{"compound": "BaSrY₄O₈", "space_group": "F4̄3m, cubic", "method": "LDA", "mixing energy relative to BaY₂O₄ and SrY₂O₄ in the Fd3̄m structure [meV per atom]": 3.287}